First-principles data

## α-cristobalite SiO2(101) (4.9 single silanols per nm²) with adsorbed CH2F2, molecular adsorption, coverage 0.61 nm⁻²
RPBE-D3//r²SCAN+rVV10 results
remark: the same calculation in r2SCAN+rVV10 missed its lab check
E_ads (negative for stable adsorption): -0.26 eV